| Crystal | Symmetry | Case | Functional | Remark | DOS near EF (about ±0.4 eV) [states/eV per atom] |
|---|---|---|---|---|---|
| Hg2SrSi2 | #44 | biaxially strained by -1.2% in the ordered crystal's own (001) plane | GGA-PBEsol | - | 0.294 |
| W3Nb | #123 | - | GGA-PBE | - | 0.412 |
| In2Au4Rb | #140 | neutral missing In atom (v_In), 28-atom supercell | PBE+D4 | - | 0.316 |
| rock-salt CdTe | #225 | - | GGA-PBE | - | 0.366 |
| LuTe | #194 | I replacing Te (I_Te), I doping level: 5.56% | GGA-PBE | - | 0.660 |
| TiV3Al2C2 | P3m1 | - | DFT-LDA | - | 0.506 |
| Ti2GeNi3 | #5 | - | optB88-vdW | - | 0.770 |
| NiAsSe3 | #12 | - | rev-vdW-DF2 | - | 0.578 |
| V2CP MAX phase | - | Cr replacing vanadium (Cr_V), Cr doping level: 25% | GGA-PBE | - | 0.654 |
| L10 NiCu | - | - | GGA-PBEsol | doubtful | 1.101 |
| LaRu2Si2 | I4/mmm | - | r²SCAN | - | 0.441 |
| Al2Ni | #164 | neutral missing Ni atom (v_Ni), 27-atom supercell | r²SCAN | - | 0.434 |